| Compound | Case | Functional | Remark | Zr 3d5/2 binding energy (referenced to the vacuum level of the adsorbate-free surface, calibrated to one measured line) [eV] |
|---|---|---|---|---|
| hydroxylated monoclinic ZrO2(-111), with 4.5 bridging OH per nm² | surface Zr atom (bonded to 7 O, and to O of the adsorbate; 1.2 Å below the adsorbate-free surface's top heavy atom) beside the adsorbed product of the step OH* + MeSO3H → O3SMe* + H2O, coverage 0.75 per nm² | r²SCAN ΔSCF on r²SCAN+rVV10 geometries | its lab check passed, but had no case like this; its calibration, in a metal, may not carry over; the product may have lower forms; less sure for a transition metal in a compound | 186.57 |